Relaxed structures from a DFT study of Mg on Si's site at the threading edge (a-type) dislocation in SiC (P63mc)

They can include metastable forms and reference structures, such as a clean host or a free molecule. Learned potentials proposed many of the starting structures, and made any amorphous part.

The defect in the dipole's cell (C240MgSi239, charge -2), relaxed in r2SCAN:
480
Lattice="13.9724 -16.1839 0.0157 16.7774 16.1839 -0.0009 0 0 10.0766" pbc="T T T"
Si 19.751 -5.743 0.014
Si 3.009 -3.272 0.005
Si 8.911 -3.329 0.009
Si 11.867 -3.195 0.008
Si 14.92 -3.137 0.01
Si 18.057 -3.05 0.019
Si 9.961 -0.524 0.006
Si 16.049 -0.375 0.007
Si 26.484 -0.408 0.014
Si 23.318 -0.294 0.028
Si 4.048 2.108 0.008
Si 7.656 2.096 0.021
Si 4.81 -0.774 0.075
Si 7.118 -0.803 0.111
Si 19.174 -0.247 0.077
C 16.841 2.415 1.837
C 19.703 2.622 1.822
C 14.837 -13.968 1.9
C 10.422 -11.254 1.891
C 13.491 -11.278 1.899
C 16.626 -11.315 1.908
C 8.999 -8.593 1.884
C 12.038 -8.607 1.894
C 15.117 -8.592 1.902
C 18.234 -8.571 1.908
C 21.333 -8.546 1.91
C 7.487 -6.008 1.877
C 10.508 -5.962 1.888
C 13.536 -5.904 1.897
C 16.623 -5.847 1.903
C 22.897 -5.761 1.908
C 19.763 -5.737 1.915
C 5.961 -3.473 1.851
C 8.913 -3.365 1.885
C 3.023 -3.264 1.887
C 11.861 -3.224 1.896
C 14.902 -3.163 1.902
C 18.041 -3.067 1.906
C 24.606 -3.079 1.909
C 21.382 -2.948 1.907
C 7.3 -0.763 1.936
C 4.677 -0.683 1.925
C 1.833 -0.495 1.875
C 10.04 -0.546 1.886
C 12.983 -0.455 1.889
C 15.994 -0.375 1.885
C 26.512 -0.416 1.904
C 29.581 -0.446 1.899
C 23.392 -0.315 1.917
C 18.978 -0.122 1.914
C 4.103 2.096 1.895
C 7.506 2.056 1.902
C 10.781 2.214 1.89
C 28.503 2.248 1.894
C 13.883 2.303 1.874
C 25.473 2.301 1.885
C 22.584 2.498 1.854
C 5.819 4.811 1.893
C 8.977 4.884 1.899
C 12.102 4.976 1.887
C 15.153 5.045 1.873
C 24.192 5.032 1.877
C 18.144 5.127 1.868
C 21.178 5.145 1.878
C 10.468 7.671 1.891
C 13.56 7.703 1.884
C 16.606 7.727 1.879
C 19.649 7.698 1.878
C 22.725 7.653 1.878
C 21.201 10.218 1.875
C 18.176 10.334 1.882
C 12.052 10.389 1.889
C 15.135 10.382 1.884
C 16.816 13.033 1.886
C 13.759 13.063 1.888
Si 13.199 -14.861 2.528
Si 11.912 -12.164 2.526
Si 15.014 -12.185 2.524
Si 10.498 -9.493 2.525
Si 13.565 -9.495 2.527
Si 16.671 -9.494 2.527
Si 19.789 -9.51 2.527
Si 9.005 -6.858 2.524
Si 5.95 -6.818 2.523
Si 12.036 -6.835 2.526
Si 15.102 -6.783 2.528
Si 18.216 -6.712 2.531
Si 21.323 -6.681 2.535
Si 7.461 -4.293 2.516
Si 4.452 -4.249 2.515
Si 10.432 -4.209 2.522
Si 13.429 -4.11 2.528
Si 16.529 -4.025 2.544
Si 26.13 -4.005 2.535
Si 5.981 -1.772 2.511
Si 8.736 -1.619 2.521
Si 3.191 -1.504 2.533
Si 11.589 -1.435 2.522
Si 14.594 -1.365 2.532
Si 24.876 -1.303 2.548
Si 27.986 -1.346 2.533
Si 5.715 0.975 2.47
Si 9.299 1.176 2.504
Si 2.365 1.255 2.505
Si 12.457 1.319 2.511
Si 15.49 1.393 2.511
Si 23.9 1.446 2.539
Si 26.905 1.355 2.53
Si 18.38 1.573 2.52
Si 4.208 3.913 2.5
Si 7.423 3.893 2.499
Si 10.598 4.016 2.507
Si 13.687 4.087 2.509
Si 25.638 4.069 2.524
Si 16.694 4.159 2.511
Si 22.651 4.234 2.529
Si 19.661 4.306 2.529
Si 8.929 6.721 2.515
Si 12.035 6.775 2.514
Si 15.098 6.81 2.513
Si 18.122 6.848 2.518
Si 24.232 6.765 2.523
Si 21.18 6.851 2.524
Si 19.665 9.416 2.521
Si 10.477 9.492 2.518
Si 13.583 9.485 2.516
Si 16.636 9.474 2.518
Si 15.252 12.15 2.518
Si 18.267 12.08 2.521
Si 17.056 14.806 2.516
Si 22.959 -3.935 2.551
Si 19.715 -3.85 2.552
Si 17.682 -1.265 2.571
Si 21.082 1.845 2.634
Si 21.801 -1.23 2.662
C 5.963 -1.859 4.328
C 18.29 1.655 4.332
C 13.249 -14.866 4.427
C 11.935 -12.173 4.422
C 15.031 -12.19 4.424
C 10.506 -9.503 4.417
C 13.57 -9.507 4.423
C 16.676 -9.5 4.429
C 19.793 -9.527 4.435
C 9.007 -6.869 4.407
C 12.032 -6.851 4.418
C 5.948 -6.823 4.403
C 15.089 -6.806 4.428
C 18.219 -6.727 4.438
C 21.328 -6.696 4.441
C 4.446 -4.274 4.388
C 7.461 -4.323 4.393
C 10.425 -4.237 4.406
C 13.399 -4.132 4.422
C 16.494 -4.076 4.442
C 26.157 -4.013 4.436
C 8.762 -1.698 4.401
C 3.235 -1.524 4.408
C 11.54 -1.463 4.416
C 14.526 -1.383 4.422
C 17.537 -1.35 4.379
C 28.045 -1.356 4.427
C 24.944 -1.307 4.432
C 21.851 -1.245 4.437
C 5.647 1.055 4.414
C 9.264 1.174 4.421
C 2.401 1.259 4.416
C 12.388 1.309 4.414
C 26.959 1.345 4.422
C 15.414 1.375 4.403
C 23.955 1.421 4.416
C 21.107 1.686 4.373
C 4.211 3.921 4.411
C 7.412 3.865 4.413
C 10.58 4.005 4.412
C 13.66 4.076 4.408
C 25.657 4.058 4.418
C 16.657 4.182 4.403
C 22.67 4.223 4.405
C 19.664 4.309 4.403
C 8.924 6.705 4.418
C 12.031 6.765 4.414
C 15.088 6.816 4.407
C 24.239 6.763 4.408
C 18.118 6.851 4.4
C 21.182 6.852 4.4
C 19.664 9.411 4.399
C 10.488 9.473 4.422
C 13.592 9.482 4.414
C 16.644 9.474 4.405
C 15.279 12.143 4.41
C 18.286 12.073 4.401
C 17.11 14.792 4.412
C 22.982 -3.971 4.458
C 19.733 -3.843 4.453
Mg 19.425 -0.194 4.795
Si 14.868 -13.973 5.047
Si 10.433 -11.265 5.046
Si 13.504 -11.286 5.045
Si 16.633 -11.316 5.04
Si 9 -8.601 5.044
Si 12.041 -8.616 5.045
Si 15.116 -8.598 5.045
Si 18.237 -8.573 5.047
Si 21.334 -8.552 5.048
Si 7.484 -6.027 5.043
Si 10.504 -5.978 5.044
Si 13.528 -5.912 5.045
Si 19.761 -5.727 5.049
Si 5.958 -3.517 5.046
Si 8.906 -3.419 5.048
Si 3.048 -3.279 5.034
Si 11.837 -3.238 5.042
Si 14.875 -3.164 5.039
Si 17.976 -3.011 5.047
Si 4.795 -0.697 5
Si 12.936 -0.473 5.041
Si 16.012 -0.419 5.015
Si 26.573 -0.426 5.048
Si 23.439 -0.344 5.031
Si 7.508 2.015 5.038
Si 4.104 2.111 5.021
Si 10.765 2.204 5.035
Si 28.536 2.236 5.048
Si 13.864 2.273 5.031
Si 25.498 2.283 5.05
Si 16.83 2.391 5.018
Si 19.667 2.54 5.016
Si 22.57 2.462 5.03
Si 5.82 4.802 5.03
Si 8.974 4.861 5.026
Si 12.099 4.957 5.029
Si 15.142 5.035 5.03
Si 24.194 5.023 5.044
Si 18.137 5.105 5.033
Si 21.172 5.122 5.032
Si 22.72 7.641 5.041
Si 10.474 7.654 5.033
Si 13.562 7.694 5.033
Si 16.608 7.716 5.034
Si 19.647 7.684 5.036
Si 21.199 10.203 5.039
Si 18.186 10.325 5.035
Si 12.065 10.381 5.037
Si 15.148 10.374 5.036
Si 16.847 13.023 5.036
Si 13.792 13.057 5.036
Si 16.611 -5.858 5.05
Si 22.911 -5.778 5.056
Si 24.632 -3.084 5.056
Si 21.421 -2.946 5.075
Si 7.279 -1.021 5.097
Si 9.978 -0.564 5.062
Si 1.91 -0.503 5.056
Si 29.644 -0.454 5.053
C 14.858 -13.969 6.941
C 13.499 -11.275 6.935
C 16.625 -11.312 6.936
C 10.435 -11.25 6.932
C 9.007 -8.577 6.925
C 12.04 -8.599 6.932
C 15.115 -8.593 6.939
C 18.235 -8.583 6.946
C 21.334 -8.555 6.947
C 7.489 -5.996 6.917
C 10.5 -5.945 6.926
C 13.526 -5.899 6.935
C 16.616 -5.86 6.947
C 19.756 -5.749 6.95
C 5.957 -3.497 6.907
C 3.042 -3.277 6.904
C 8.877 -3.348 6.915
C 11.824 -3.217 6.927
C 14.871 -3.166 6.935
C 5.134 -0.783 6.875
C 6.778 -0.808 6.888
C 2.032 -0.509 6.938
C 9.816 -0.548 6.939
C 12.884 -0.465 6.93
C 29.671 -0.451 6.942
C 15.931 -0.417 6.917
C 26.588 -0.421 6.939
C 23.537 -0.341 6.916
C 4.104 2.112 6.925
C 7.589 2.087 6.935
C 10.8 2.227 6.931
C 28.533 2.245 6.937
C 13.88 2.292 6.922
C 25.509 2.298 6.935
C 16.869 2.354 6.914
C 22.624 2.547 6.893
C 19.738 2.573 6.894
C 5.83 4.792 6.931
C 8.996 4.897 6.922
C 12.111 4.983 6.922
C 15.161 5.036 6.918
C 18.155 5.122 6.912
C 24.206 5.058 6.922
C 21.181 5.177 6.9
C 10.471 7.677 6.929
C 13.565 7.707 6.924
C 16.611 7.731 6.917
C 19.647 7.714 6.912
C 22.726 7.674 6.916
C 21.198 10.226 6.913
C 18.182 10.341 6.915
C 12.053 10.396 6.931
C 15.144 10.388 6.923
C 16.845 13.035 6.92
C 13.776 13.067 6.926
C 22.884 -5.749 6.957
C 18.004 -3.082 6.954
C 24.598 -3.067 6.953
C 21.326 -2.894 6.975
C 18.958 -0.354 6.985
Si 4.582 -2.492 7.545
Si 14.334 0.506 7.549
Si 17.375 0.546 7.525
Si 22.306 0.846 7.542
Si 15.337 3.244 7.546
Si 18.247 3.375 7.544
Si 21.179 3.472 7.539
Si 13.347 -13.052 7.568
Si 16.517 -13.112 7.569
Si 11.985 -10.37 7.565
Si 15.079 -10.391 7.566
Si 18.228 -10.432 7.567
Si 8.96 -10.314 7.566
Si 7.49 -7.712 7.564
Si 10.523 -7.701 7.565
Si 13.569 -7.688 7.565
Si 16.663 -7.67 7.568
Si 19.778 -7.609 7.567
Si 5.959 -5.182 7.563
Si 8.968 -5.094 7.568
Si 11.976 -5.001 7.563
Si 15.033 -4.959 7.563
Si 18.136 -4.878 7.563
Si 24.484 -4.867 7.57
Si 21.313 -4.771 7.575
Si 7.348 -2.545 7.569
Si 10.258 -2.329 7.563
Si 13.276 -2.253 7.558
Si 16.352 -2.19 7.558
Si 26.244 -2.194 7.569
Si 23.058 -2.087 7.572
Si 19.487 -2.028 7.58
Si 3.756 0.34 7.565
Si 8.1 0.336 7.584
Si 0.553 0.444 7.559
Si 11.255 0.449 7.565
Si 25.133 0.529 7.566
Si 28.195 0.476 7.57
Si 20.089 0.87 7.561
Si 5.842 2.925 7.567
Si 9.135 3.089 7.555
Si 12.294 3.187 7.552
Si 27.06 3.168 7.568
Si 24.115 3.322 7.558
Si 7.391 5.772 7.552
Si 10.526 5.857 7.551
Si 13.618 5.914 7.552
Si 16.64 5.971 7.552
Si 19.654 5.99 7.554
Si 22.709 5.955 7.561
Si 21.188 8.51 7.558
Si 8.906 8.592 7.556
Si 12.02 8.596 7.554
Si 15.096 8.614 7.554
Si 18.14 8.593 7.554
Si 19.728 11.16 7.555
Si 13.63 11.287 7.554
Si 16.702 11.264 7.554
Si 18.422 13.902 7.554
Si 15.375 13.959 7.553
C 8.951 -10.306 9.448
C 7.494 -7.693 9.443
C 5.964 -5.149 9.435
C 4.524 -2.478 9.429
C 7.404 -2.504 9.435
C 3.566 0.366 9.434
C 8.29 0.374 9.441
C 11.352 0.475 9.448
C 14.402 0.534 9.443
C 17.457 0.617 9.441
C 22.041 0.862 9.438
C 12.323 3.211 9.449
C 15.363 3.281 9.428
C 24.092 3.33 9.432
C 18.292 3.401 9.412
C 21.201 3.538 9.406
C 13.625 5.933 9.446
C 16.651 5.987 9.437
C 19.661 6.018 9.435
C 22.719 5.981 9.438
C 21.194 8.527 9.44
C 15.093 8.625 9.447
C 18.137 8.606 9.442
C 19.715 11.168 9.445
C 16.685 11.276 9.448
C 18.373 13.914 9.446
C 15.329 13.968 9.449
C 14.43 -15.728 9.46
C 16.487 -13.105 9.472
C 13.312 -13.042 9.463
C 11.973 -10.361 9.459
C 15.068 -10.386 9.467
C 18.226 -10.438 9.473
C 10.525 -7.693 9.453
C 13.57 -7.68 9.463
C 16.666 -7.67 9.47
C 19.776 -7.609 9.475
C 22.876 -7.589 9.476
C 8.984 -5.076 9.45
C 11.99 -4.987 9.459
C 15.048 -4.951 9.464
C 18.153 -4.883 9.469
C 24.472 -4.86 9.472
C 21.314 -4.785 9.483
C 10.305 -2.306 9.453
C 13.32 -2.239 9.458
C 16.401 -2.183 9.467
C 26.202 -2.188 9.47
C 19.593 -2.077 9.513
C 23.017 -2.087 9.481
C 25.019 0.546 9.467
C 28.117 0.486 9.464
C 20.42 0.91 9.455
C 5.841 2.882 9.465
C 9.16 3.107 9.463
C 27.027 3.183 9.455
C 7.389 5.77 9.46
C 10.531 5.871 9.456
C 12.016 8.607 9.453
C 13.613 11.296 9.451
Si 14.808 -13.964 10.086
Si 13.479 -11.266 10.085
Si 16.609 -11.305 10.087
Si 10.413 -11.24 10.083
Si 8.998 -8.571 10.082
Si 12.036 -8.589 10.083
Si 15.114 -8.58 10.085
Si 18.234 -8.573 10.086
Si 21.332 -8.544 10.088
Si 7.489 -5.975 10.082
Si 10.511 -5.936 10.083
Si 13.542 -5.881 10.084
Si 16.631 -5.834 10.085
Si 22.877 -5.739 10.086
Si 5.958 -3.434 10.065
Si 24.56 -3.051 10.088
Si 21.301 -2.912 10.083
Si 1.902 -0.498 10.068
Si 12.986 -0.443 10.08
Si 29.586 -0.442 10.088
Si 10.862 2.24 10.076
Si 13.949 2.306 10.066
Si 25.448 2.311 10.081
Si 28.479 2.252 10.085
Si 16.934 2.373 10.052
Si 22.556 2.537 10.062
Si 19.812 2.577 10.055
Si 5.83 4.793 10.069
Si 9.012 4.91 10.075
Si 12.133 4.993 10.071
Si 15.186 5.041 10.065
Si 18.179 5.117 10.069
Si 24.182 5.054 10.077
Si 21.181 5.192 10.082
Si 10.475 7.686 10.072
Si 13.568 7.712 10.071
Si 16.615 7.729 10.073
Si 19.65 7.723 10.078
Si 22.728 7.683 10.079
Si 21.202 10.244 10.078
Si 18.171 10.342 10.077
Si 12.04 10.406 10.072
Si 15.131 10.393 10.073
Si 16.808 13.044 10.076
Si 13.738 13.078 10.074

The defect in the dipole's cell (C240MgSi239, charge -2), relaxed in r2SCAN:
480
Lattice="13.9724 -16.1839 0.0157 16.7774 16.1839 -0.0009 0 0 10.0766" pbc="T T T"
Si 3.013 -3.268 0.002
Si 8.912 -3.343 0.009
Si 11.865 -3.204 0.016
Si 14.92 -3.136 0.019
Si 9.948 -0.533 0.016
Si 12.952 -0.446 0.025
Si 4.037 2.112 0.005
Si 7.637 2.091 0.026
Si 10.835 2.237 0.016
Si 13.91 2.318 0.023
Si 16.882 2.419 0.044
Si 9 4.907 0.006
Si 12.116 4.997 0.01
Si 15.163 5.067 0.014
Si 13.562 7.721 0.002
Si 4.815 -0.771 0.074
Si 7.122 -0.812 0.114
Si 15.973 -0.376 0.082
Si 19.102 -0.246 0.087
C 5.966 -3.471 1.849
C 22.589 2.486 1.833
C 19.695 2.585 1.816
C 14.834 -13.963 1.892
C 10.418 -11.257 1.877
C 13.489 -11.274 1.891
C 16.621 -11.308 1.904
C 8.995 -8.601 1.875
C 12.037 -8.609 1.888
C 15.119 -8.584 1.899
C 18.235 -8.564 1.907
C 21.333 -8.55 1.91
C 7.486 -6.017 1.873
C 10.51 -5.972 1.887
C 13.539 -5.904 1.9
C 16.631 -5.837 1.903
C 22.911 -5.776 1.902
C 19.773 -5.731 1.911
C 8.92 -3.382 1.885
C 3.032 -3.258 1.884
C 11.863 -3.23 1.905
C 14.899 -3.161 1.914
C 24.625 -3.095 1.89
C 18.045 -3.042 1.909
C 21.404 -2.965 1.877
C 7.322 -0.78 1.932
C 4.69 -0.673 1.926
C 10.041 -0.557 1.895
C 1.842 -0.49 1.87
C 12.969 -0.458 1.912
C 26.537 -0.416 1.877
C 29.593 -0.443 1.888
C 23.456 -0.327 1.869
C 18.95 -0.123 1.911
C 7.484 2.049 1.907
C 4.089 2.105 1.893
C 10.76 2.205 1.907
C 28.502 2.25 1.879
C 13.865 2.302 1.907
C 25.474 2.296 1.859
C 16.83 2.43 1.912
C 5.811 4.813 1.894
C 8.969 4.877 1.906
C 12.094 4.97 1.902
C 24.187 5.021 1.853
C 15.144 5.052 1.898
C 18.137 5.125 1.869
C 21.172 5.129 1.859
C 22.72 7.642 1.868
C 10.471 7.66 1.895
C 13.559 7.701 1.891
C 16.606 7.731 1.881
C 19.649 7.697 1.873
C 21.205 10.217 1.87
C 18.182 10.338 1.879
C 12.062 10.379 1.884
C 15.14 10.383 1.882
C 16.824 13.036 1.881
C 13.769 13.063 1.878
C 15.962 -0.392 1.957
Si 13.194 -14.858 2.518
Si 11.906 -12.166 2.514
Si 15.007 -12.182 2.518
Si 10.494 -9.502 2.516
Si 13.564 -9.494 2.521
Si 16.67 -9.488 2.524
Si 19.788 -9.509 2.526
Si 9.003 -6.87 2.519
Si 5.948 -6.83 2.516
Si 12.038 -6.843 2.524
Si 15.107 -6.778 2.527
Si 18.227 -6.706 2.528
Si 21.337 -6.683 2.53
Si 7.461 -4.303 2.514
Si 4.456 -4.25 2.511
Si 10.435 -4.224 2.525
Si 13.429 -4.118 2.534
Si 16.536 -4.019 2.532
Si 26.144 -4.011 2.525
Si 22.984 -3.943 2.537
Si 19.748 -3.839 2.539
Si 5.991 -1.768 2.51
Si 8.743 -1.641 2.522
Si 3.199 -1.497 2.531
Si 11.579 -1.445 2.534
Si 24.918 -1.31 2.518
Si 27.998 -1.342 2.52
Si 17.692 -1.241 2.544
Si 5.677 0.999 2.475
Si 9.271 1.159 2.513
Si 2.355 1.261 2.501
Si 12.433 1.316 2.533
Si 15.466 1.398 2.547
Si 23.909 1.431 2.512
Si 26.903 1.352 2.51
Si 18.381 1.534 2.506
Si 4.198 3.92 2.5
Si 7.41 3.891 2.503
Si 10.585 4.011 2.52
Si 13.676 4.092 2.53
Si 25.631 4.057 2.505
Si 16.688 4.181 2.533
Si 22.653 4.213 2.51
Si 19.664 4.292 2.504
Si 8.928 6.716 2.519
Si 24.228 6.747 2.51
Si 12.035 6.773 2.522
Si 15.097 6.821 2.523
Si 21.178 6.835 2.513
Si 18.124 6.853 2.515
Si 19.668 9.416 2.516
Si 10.488 9.482 2.516
Si 13.59 9.486 2.516
Si 16.642 9.481 2.517
Si 18.273 12.086 2.517
Si 15.259 12.154 2.513
Si 17.063 14.811 2.51
Si 14.562 -1.375 2.56
Si 21.942 -1.266 2.627
Si 21.105 1.796 2.602
C 5.97 -1.856 4.327
C 21.104 1.694 4.34
C 13.251 -14.863 4.417
C 11.935 -12.17 4.41
C 15.029 -12.185 4.418
C 10.507 -9.505 4.408
C 13.576 -9.498 4.418
C 16.677 -9.492 4.427
C 19.791 -9.527 4.435
C 9.01 -6.876 4.403
C 5.948 -6.833 4.397
C 12.041 -6.85 4.417
C 15.105 -6.784 4.429
C 18.227 -6.716 4.435
C 21.339 -6.706 4.437
C 4.453 -4.274 4.384
C 7.465 -4.33 4.391
C 10.435 -4.245 4.409
C 13.414 -4.126 4.431
C 16.52 -4.026 4.439
C 23.02 -4.016 4.441
C 26.186 -4.035 4.423
C 19.761 -3.841 4.443
C 8.774 -1.714 4.404
C 3.245 -1.518 4.406
C 11.547 -1.468 4.428
C 22.078 -1.365 4.355
C 28.074 -1.357 4.415
C 25.028 -1.336 4.388
C 5.635 1.067 4.417
C 9.251 1.164 4.431
C 2.398 1.264 4.412
C 12.38 1.307 4.438
C 26.966 1.343 4.404
C 15.406 1.387 4.445
C 23.966 1.4 4.389
C 18.312 1.549 4.432
C 4.204 3.927 4.41
C 7.403 3.861 4.418
C 10.573 3.999 4.424
C 13.658 4.077 4.429
C 25.655 4.052 4.399
C 16.669 4.175 4.423
C 22.664 4.213 4.373
C 19.642 4.297 4.379
C 8.924 6.697 4.422
C 12.037 6.755 4.421
C 15.096 6.812 4.415
C 21.174 6.837 4.39
C 24.237 6.754 4.396
C 18.117 6.857 4.397
C 19.668 9.411 4.394
C 10.507 9.451 4.418
C 13.607 9.472 4.412
C 16.652 9.477 4.403
C 15.294 12.142 4.404
C 18.296 12.077 4.396
C 17.123 14.796 4.406
C 14.536 -1.387 4.456
C 17.651 -1.269 4.452
Si 14.861 -13.97 5.041
Si 10.425 -11.272 5.034
Si 13.499 -11.283 5.037
Si 16.626 -11.312 5.037
Si 8.996 -8.613 5.037
Si 12.04 -8.619 5.04
Si 15.12 -8.589 5.043
Si 18.237 -8.571 5.045
Si 21.334 -8.559 5.049
Si 7.484 -6.038 5.038
Si 10.507 -5.987 5.044
Si 13.534 -5.91 5.048
Si 16.629 -5.837 5.05
Si 19.781 -5.735 5.046
Si 5.964 -3.52 5.043
Si 3.056 -3.275 5.031
Si 24.672 -3.098 5.038
Si 4.803 -0.692 5
Si 29.654 -0.452 5.046
Si 23.545 -0.384 5.034
Si 26.6 -0.431 5.039
Si 7.483 2.009 5.043
Si 4.09 2.116 5.021
Si 28.53 2.236 5.036
Si 25.492 2.271 5.035
Si 22.58 2.44 5.032
Si 19.717 2.564 5.014
Si 5.811 4.803 5.031
Si 8.963 4.857 5.033
Si 12.089 4.957 5.045
Si 24.185 5.006 5.033
Si 18.142 5.124 5.036
Si 21.176 5.103 5.023
Si 10.479 7.644 5.037
Si 22.718 7.626 5.031
Si 13.566 7.693 5.039
Si 16.612 7.726 5.037
Si 19.653 7.687 5.032
Si 21.204 10.201 5.035
Si 18.194 10.33 5.032
Si 12.082 10.37 5.033
Si 15.157 10.378 5.033
Si 16.857 13.028 5.031
Si 13.807 13.058 5.026
Si 22.935 -5.806 5.051
Si 8.912 -3.434 5.05
Si 11.842 -3.244 5.051
Si 14.883 -3.164 5.062
Si 18.042 -3.045 5.063
Si 21.498 -2.979 5.059
Si 7.292 -1.039 5.102
Si 9.976 -0.571 5.07
Si 1.916 -0.5 5.052
Si 12.923 -0.47 5.066
Si 15.95 -0.368 5.072
Si 18.938 -0.103 5.063
Si 10.743 2.201 5.05
Si 13.835 2.289 5.067
Si 16.796 2.417 5.076
Si 15.137 5.043 5.05
C 19.909 -0.494 6.536
C 22.563 2.553 6.84
C 14.852 -13.965 6.935
C 10.425 -11.255 6.919
C 13.495 -11.27 6.927
C 16.619 -11.307 6.933
C 9.003 -8.586 6.917
C 12.041 -8.597 6.927
C 15.12 -8.579 6.936
C 18.234 -8.579 6.944
C 21.334 -8.565 6.948
C 7.489 -6.004 6.913
C 10.506 -5.95 6.926
C 13.54 -5.886 6.939
C 16.639 -5.828 6.947
C 19.773 -5.758 6.946
C 5.963 -3.498 6.905
C 8.885 -3.357 6.917
C 3.049 -3.273 6.901
C 11.839 -3.216 6.935
C 24.643 -3.128 6.935
C 5.14 -0.782 6.874
C 6.783 -0.811 6.888
C 9.818 -0.555 6.946
C 2.037 -0.504 6.935
C 12.89 -0.458 6.948
C 23.61 -0.46 6.857
C 26.589 -0.415 6.93
C 29.676 -0.446 6.934
C 4.096 2.115 6.924
C 7.574 2.084 6.941
C 10.777 2.226 6.946
C 28.521 2.247 6.924
C 25.481 2.283 6.913
C 19.675 2.604 6.861
C 5.821 4.791 6.933
C 8.984 4.891 6.929
C 12.096 4.983 6.938
C 24.192 5.039 6.909
C 15.123 5.089 6.935
C 18.136 5.174 6.91
C 21.148 5.165 6.893
C 10.475 7.659 6.932
C 13.56 7.716 6.929
C 19.644 7.728 6.907
C 22.718 7.662 6.907
C 16.606 7.752 6.919
C 21.203 10.228 6.908
C 12.072 10.375 6.926
C 15.15 10.395 6.92
C 18.186 10.35 6.912
C 16.854 13.041 6.914
C 13.79 13.068 6.916
C 22.914 -5.8 6.951
C 14.911 -3.135 6.953
C 18.086 -3.022 6.953
C 21.423 -3.018 6.958
C 15.98 -0.36 6.958
C 13.843 2.312 6.958
C 16.749 2.516 6.95
Mg 21.94 0.602 7.347
Si 4.588 -2.49 7.544
Si 26.252 -2.192 7.549
Si 19.749 -2.107 7.475
Si 23.139 -2.114 7.536
Si 25.06 0.498 7.535
Si 27.027 3.154 7.549
Si 24.046 3.269 7.522
Si 21.172 3.429 7.517
Si 18.205 3.455 7.544
Si 22.694 5.931 7.542
Si 13.636 11.292 7.549
Si 15.379 13.965 7.545
Si 13.332 -13.052 7.558
Si 16.505 -13.11 7.565
Si 11.973 -10.376 7.556
Si 15.072 -10.386 7.561
Si 18.22 -10.431 7.565
Si 8.941 -10.333 7.551
Si 7.484 -7.727 7.555
Si 10.518 -7.711 7.56
Si 13.57 -7.685 7.563
Si 16.67 -7.657 7.566
Si 19.78 -7.615 7.566
Si 5.963 -5.185 7.56
Si 8.97 -5.106 7.567
Si 11.98 -5.004 7.567
Si 15.05 -4.944 7.571
Si 18.175 -4.857 7.568
Si 24.509 -4.897 7.561
Si 21.367 -4.83 7.565
Si 7.354 -2.553 7.569
Si 10.262 -2.336 7.569
Si 13.287 -2.248 7.574
Si 16.401 -2.149 7.587
Si 3.755 0.341 7.563
Si 8.095 0.334 7.59
Si 0.55 0.446 7.553
Si 11.241 0.453 7.581
Si 14.306 0.534 7.593
Si 28.183 0.475 7.556
Si 19.406 0.921 7.578
Si 5.827 2.924 7.569
Si 9.112 3.087 7.565
Si 12.256 3.194 7.576
Si 15.248 3.339 7.588
Si 7.381 5.767 7.555
Si 10.513 5.852 7.56
Si 13.59 5.944 7.566
Si 16.62 6.007 7.561
Si 19.654 6.008 7.55
Si 21.19 8.511 7.551
Si 8.916 8.569 7.556
Si 12.021 8.594 7.556
Si 15.091 8.629 7.556
Si 18.142 8.606 7.553
Si 19.734 11.165 7.552
Si 16.706 11.273 7.551
Si 18.427 13.907 7.55
Si 17.163 0.855 7.722
C 20.271 0.889 9.33
C 11.963 -10.364 9.449
C 8.932 -10.323 9.433
C 7.486 -7.705 9.435
C 10.518 -7.702 9.448
C 5.966 -5.152 9.432
C 8.984 -5.087 9.448
C 4.53 -2.476 9.428
C 7.409 -2.511 9.433
C 19.613 -2.047 9.449
C 3.569 0.368 9.433
C 8.287 0.372 9.445
C 24.978 0.537 9.442
C 28.11 0.487 9.448
C 27.005 3.176 9.437
C 24.039 3.295 9.406
C 18.238 3.415 9.417
C 21.152 3.514 9.39
C 16.631 6 9.446
C 19.647 6.019 9.43
C 22.7 5.965 9.421
C 21.191 8.525 9.434
C 15.086 8.631 9.449
C 18.134 8.611 9.441
C 19.718 11.171 9.442
C 13.615 11.298 9.446
C 16.688 11.28 9.445
C 18.378 13.917 9.442
C 15.333 13.971 9.441
C 14.43 -15.724 9.453
C 16.48 -13.1 9.468
C 13.303 -13.039 9.453
C 15.064 -10.379 9.463
C 18.221 -10.433 9.472
C 13.568 -7.677 9.461
C 16.668 -7.658 9.468
C 19.777 -7.61 9.474
C 11.99 -4.991 9.462
C 15.052 -4.944 9.471
C 18.165 -4.867 9.472
C 24.48 -4.874 9.463
C 21.327 -4.805 9.471
C 10.306 -2.312 9.459
C 13.319 -2.237 9.472
C 16.401 -2.161 9.49
C 26.204 -2.19 9.453
C 23.029 -2.115 9.451
C 11.335 0.472 9.462
C 14.36 0.543 9.482
C 21.848 0.792 9.537
C 5.831 2.883 9.467
C 9.143 3.103 9.473
C 12.294 3.212 9.472
C 15.316 3.307 9.472
C 7.381 5.767 9.463
C 10.519 5.864 9.465
C 13.605 5.941 9.461
C 8.905 8.581 9.459
C 12.012 8.602 9.455
C 17.318 0.662 9.576
Si 23.223 -0.296 10.048
Si 22.491 2.46 10.021
Si 19.758 2.572 10.027
Si 14.797 -13.961 10.079
Si 10.396 -11.252 10.068
Si 13.469 -11.266 10.076
Si 16.601 -11.301 10.083
Si 8.987 -8.59 10.072
Si 12.03 -8.596 10.077
Si 15.112 -8.575 10.081
Si 18.234 -8.57 10.084
Si 21.332 -8.548 10.088
Si 7.486 -5.988 10.077
Si 10.508 -5.949 10.081
Si 13.542 -5.883 10.085
Si 16.64 -5.825 10.084
Si 22.891 -5.751 10.083
Si 19.769 -5.743 10.087
Si 5.96 -3.438 10.063
Si 24.57 -3.055 10.072
Si 18.077 -3.027 10.074
Si 21.341 -2.919 10.056
Si 1.901 -0.494 10.063
Si 26.457 -0.402 10.066
Si 29.578 -0.437 10.078
Si 25.411 2.293 10.05
Si 28.46 2.251 10.069
Si 5.821 4.794 10.071
Si 24.158 5.018 10.052
Si 18.162 5.136 10.07
Si 21.168 5.17 10.063
Si 10.473 7.682 10.076
Si 16.61 7.744 10.076
Si 19.648 7.724 10.073
Si 22.72 7.665 10.069
Si 21.203 10.241 10.074
Si 18.173 10.349 10.074
Si 12.044 10.405 10.069
Si 15.131 10.401 10.071
Si 13.739 13.085 10.064
Si 16.81 13.051 10.071
